Ir1 Si1 Y2 in Amm2 | PET-OMat-S (machine-learned potential) | atomic volume: 22.1 Å³ per atom
Bi4O2S2TeSe in Cm | HSE06+D3(BJ) | m_e*: 0.23 m_0
Ga2NP in P3m1, +2.4% biaxial strain in the (10-10) plane | GGA-PBEsol (remark: doubtful) | λ: 0.137 | electronic mean free path at T = 300 K: 28.03 nm
Ru1 Sc1 Zn2 in I4/mmm | GGA-PBEsol | enthalpy of formation: -0.40 eV atom⁻¹
Au2 K1 Sb1 Se4 in I-42m | rev-vdW-DF2 | atomic volume: 27.0 Å³ per atom
SrGeSO6 in P312 | evGW0@r2SCAN | calculated direct band gap: 6.922 eV
Nb2 Sb3 Ta1 in Imm2, at 1.5 GPa | HSE | atomic volume: 20.6 Å³ per atom
Cd2 Cs1 K1 O1 Se2 in Cm | HSE | average distance from Cs to its 2 nearest neighbors: 3.230 Å | average distance from K to its 2 nearest neighbors: 2.803 Å